Calculated properties

Calculations on 1T-silicon ditelluride (P-3m1) with r2SCAN+rVV10 (remark: metallic, and in good metals electrons carry most of the heat) yield an electronic thermal conductivity at 300 K from the Wiedemann–Franz law (PBEsol+SOC) of 11 W/mK, a Pugh ratio (K/G) of 2.80, a longitudinal sound velocity v_L of 2.93 km/s, a sound velocity v_T (shear mode) of 1.44 km/s, a v_m of 1.62 km/s, a Debye temperature θ_D of 159 K and a κ_L,min of 0.35 W/mK.